DFT results

vanadium molybdenum oxide (V3MoO6) (#146), neutral O vacancy; r2SCAN; ΔM_tot per vacancy 0.05 μ_B
(1 2 0)-oriented orthorhombic LaGaO3 surface (#62); r2SCAN; surface energy 1.30 J/m^2
NaHgAsO4 (#63); HSE06; calculated direct band gap 3.00 eV
praseodymium cobalt germanide (PrCoGe) (#129); r2SCAN (remark: 4f moments left out); magnetic moment 0.00 μB/atom